Computed values

- Heusler Fe2GaV, (001)-plane biaxial strain: -1.5%: PET-MAD-S 1.6 (machine-learned potential) (remark: without LO-TO splitting) top zone-centre optical mode 324 1/cm
- MgCu2SnTeSe3 in No. 8: r2SCAN meta-GGA (remark: without LO-TO splitting) top zone-centre optical mode 289 1/cm
- HfNi3 in No. 221: optB88-vdW (remark: without LO-TO splitting) top zone-centre optical mode 230 1/cm
- Pt5Au in No. 123: MACE-MPA-0 (machine-learned potential) (remark: without LO-TO splitting) top zone-centre optical mode 172 1/cm
- Y5Mg in No. 187: PET-OMAD-S (machine-learned potential) (remark: without LO-TO splitting) top zone-centre optical mode 193 1/cm
- LaY2In3 in P4/mmm: GGA-PBEsol (remark: without LO-TO splitting) top zone-centre optical mode 149 1/cm
- CsK4CuO2Se in P4/mmm: GGA-PBEsol (remark: without LO-TO splitting) top zone-centre optical mode 630 1/cm
- CdZnGe2As4 in No. 82: r2SCAN meta-GGA (remark: without LO-TO splitting) top zone-centre optical mode 267 1/cm
- RhPt in No. 129: r2SCAN meta-GGA (remark: without LO-TO splitting) top zone-centre optical mode 234 1/cm
- Mg5CdZn4Sn2 in No. 139, (001)-plane biaxial strain: +2.4%: r2SCAN meta-GGA (remark: without LO-TO splitting) top zone-centre optical mode 233 1/cm
- Cs2LiRhCl6 in No. 164: GGA-PBEsol (remark: without LO-TO splitting) top zone-centre optical mode 345 1/cm
- CsRbHOCl in No. 1, (001)-plane biaxial strain: -0.75%: HISS (remark: doubtful: the cell may not be fully relaxed; without LO-TO splitting) top zone-centre optical mode 3951 1/cm
- Co2Ga2Ge in P-3m1: SevenNet-0 (machine-learned potential) (remark: without LO-TO splitting) top zone-centre optical mode 238 1/cm
- NbTiC2 in No. 59: HSE06 hybrid DFT (remark: without LO-TO splitting) top zone-centre optical mode 668 1/cm
- NbTi5C6 in No. 164, +3% uniaxial deformation along [0001]: GGA-PBEsol (remark: without LO-TO splitting) top zone-centre optical mode 708 1/cm
- LaYFe2Ge2Si4 in Amm2: GGA-PBEsol (remark: without LO-TO splitting) top zone-centre optical mode 429 1/cm